MnHgCu<sub>3</sub>SbO<sub>6</sub> in C2
functional: r²SCAN+U
atomic volume: 13.7 Å3/atom

CrTiSi<sub>2</sub> in Cmmm
functional: DFT-r2SCAN
atomic volume: 13.5 Å3/atom

Cu<sub>4</sub>O in C2/m
functional: DFT-r2SCAN
atomic volume: 11.2 Å3/atom

Mn2GeTaSe6 in P3
functional: r²SCAN+rVV10
atomic volume: 22.5 Å3/atom

Cr<sub>4</sub>Cd<sub>2</sub>TeS<sub>7</sub> in R3m
functional: DFT-r2SCAN
atomic volume: 20.4 Å3/atom

NiFe2SiO6 in P2/c
functional: r²SCAN+U
atomic volume: 10.5 Å3/atom

Mo<sub>2</sub>Zn<sub>3</sub>N<sub>4</sub> in R3m
functional: DFT-r2SCAN
atomic volume: 11.0 Å3/atom

Al<sub>2</sub>C in P6<sub>3</sub>/mmc, spin-unpolarized
functional: DFT-r2SCAN
atomic volume: 13.1 Å3/atom